{"compound": "Q³ α-cristobalite SiO₂(101) surface (4.9 SiOH nm⁻²)", "system": "band of the symmetric C-H stretch of CH3 bonded to O (3 modes per cell) at the reacting site before the step O-Hf(OMe)3* + H2S → O-Hf(OMe)2(SH)* + MeOH (earlier: Hf(OMe)4 monomer binds at O-H and loses OMe as MeOH), 1.6 nm² per periodic cell", "method": "r2SCAN+rVV10", "⟨d⟩ of the stretching bonds [Å]": 1.095, "Cartesian IFC between the bonded atoms in the bond direction [eV/Å²]": 29.1}